Calculated properties

| Compound | System | Theory | WBI of the Hf–O bond to the leaving group | net atomic charge of the hafnium centre from intrinsic atomic orbitals [e] | Intrinsic atomic orbital (IAO) charge of the departing oxygen [e] | WBI of the forming Hf–F bond |
|---|---|---|---|---|---|---|
| first transition state (TS1) along the pathway by which HF breaks the Hf–O bond of Hf(OH)3-OHf(OH)3 (a cluster representing HfO2) in water | 6 further explicit waters, etchant at 1 mol/L, a path on which the metal first binds the new group; at this point: Hf-F forms | ωB97M-V/SMD//B3LYP-D4 | 0.44 | 1.74 | -0.80 | 0.10 |